First-principles data

cubic SrTiO3 in Pm-3m, Y on Sr's site by DD-RSH-CAM (remark: a further charge may be stable; this method missed its lab check) → upper limit of the stable charge-state range 1 e, lowest stable charge state q 0.00 e